Crystal; Symmetry; Method; Result
C9H13NO3; P-1; r2SCAN+rVV10 shifted to the HSE06 gap; "refractive index at long wavelengths 1.65; electronic permittivity 2.71; refractive index at 589 nm 1.66; birefringence at long wavelengths 0.102; birefringence at 589 nm 0.110; Abbe number 58"
C13H19ClGeN2; P-1; r2SCAN+rVV10 shifted to the HSE06 gap; "refractive index at long wavelengths 1.90; electronic permittivity 3.63; refractive index at 589 nm 2.06; birefringence at long wavelengths 0.430; birefringence at 589 nm 0.637; Abbe number 5.4"
FrFeS2; C2/c; r2SCAN+rVV10 shifted to the HSE06 gap; "refractive index at long wavelengths 2.18; electronic permittivity 4.75; refractive index at 589 nm 2.35; birefringence at long wavelengths 0.279; birefringence at 589 nm 0.380; Abbe number 6.9"
Sr3InAs3; Pnma; r2SCAN+rVV10 shifted to the HSE06 gap; "refractive index at long wavelengths 2.99; electronic permittivity 8.92; refractive index at 589 nm 3.41; birefringence at long wavelengths 0.042; birefringence at 589 nm 0.216; onset of direct absorption at 1 per μm 1.23 eV"
RbInGa2Br8; P-3; r2SCAN+rVV10 shifted to the HSE06 gap; "refractive index at long wavelengths 1.87; electronic permittivity 3.48; refractive index at 589 nm 1.93; birefringence at long wavelengths 0.038; birefringence at 589 nm 0.047; Abbe number 19"
SrFe2Cl8; C2/c; r2SCAN+U+rVV10 shifted to the HSE06 gap; "refractive index at long wavelengths 1.80; electronic permittivity 3.23; refractive index at 589 nm 1.86; birefringence at long wavelengths 0.104; birefringence at 589 nm 0.136; Abbe number 15"
C3H7NO5; P21/c; r2SCAN+rVV10 shifted to the HSE06 gap; "refractive index at long wavelengths 1.59; electronic permittivity 2.53; refractive index at 589 nm 1.60; birefringence at long wavelengths 0.170; birefringence at 589 nm 0.178; Abbe number 59"
Zn2VO4; P4122; r2SCAN+U shifted to the HSE06 gap; "refractive index at long wavelengths 2.16; electronic permittivity 4.67; refractive index at 589 nm 2.25; birefringence at long wavelengths 0.067; birefringence at 589 nm 0.090; Abbe number 14"